When a neutral H interstitial defect (H_i) in Hf5TiC5N in P2/m (vs. pure elements, 24 atoms/cell) is calculated with BLYP (remark: doubtful: it includes the strain energy of another functional's geometry), the energy of formation is 1.39 eV.